With r²SCAN, we obtain for orthorhombic ordered ZrGa₀.₅Al₂.₅ (Immm) an E_f of -0.53 eV atom⁻¹. With r²SCAN, we obtain for tetragonal Ga₂GeN₄Zn (I-42m) an E_f of -0.49 eV atom⁻¹. With r²SCAN, we obtain for rhombohedral Ag₃F₂ (R32) an E_f of -0.73 eV atom⁻¹. With r²SCAN, we obtain for cubic MgSiZn (F-43m) an E_f of -0.05 eV atom⁻¹.